Computed values

BaCo₅Sb₃ [Cmcm] by r²SCAN -> maximum atomic magnetic moment μ_max 2.00 μB, net magnetization 0.47 T, abs(P(EF)) 12 %, energy of the lowest non-ferromagnetic order relative to the ferromagnetic state 29 meV per magnetic atom
Al2MoO6 [P42/mnm] by HSE06 -> calculated smallest direct gap 2.21 eV
KNbTeO₆ [Pnma] by r2SCANh -> calculated band-gap energy 4.1 eV
LiBeBrCl₂ [Cmc2₁] by GGA-PBE -> net spin moment 0.0 μ_B/atom
CuMoO₄ [P4₂/m] by r²SCAN -> maximum atomic magnetic moment μ_max 0.68 μB, net magnetization 0.00 T, energy of the lowest non-ferromagnetic order relative to the ferromagnetic state -7 meV per magnetic atom
LiSrP [Pnma] by r²SCAN -> V/N 22 Å³/atom
ScPdSn [P6̄2c] by r²SCAN -> mass density 7.70 g/cm3, energy relative to the most stable decomposition products -37 meV/atom, E_coh 4.68 eV per atom, density of states at the Fermi energy 0.32 per eV per atom
VMn₄Fe₃Al₃ [Cmcm] by r²SCAN -> heat of formation -0.2 eV per atom